DFT results

B<sub>6</sub>GdScTa<sub>2</sub> (space group No. 26) | r2SCAN | density ρ 9.16 g/cm³ | cohesive energy E<sub>c</sub> 6.82 eV per atom | Fermi-level density of states 0.24 per eV per atom
F<sub>8</sub>GePb (space group No. 148) | HSE06 | computed band gap 4.21 eV
Cl<sub>6</sub>Cs<sub>2</sub>InRb (space group No. 148) | r²SCAN+rVV10 | volume 33.6 Å³ per atom
LiAlS2 (space group F-43m) | r2SCAN | formation enthalpy -1.29 eV per atom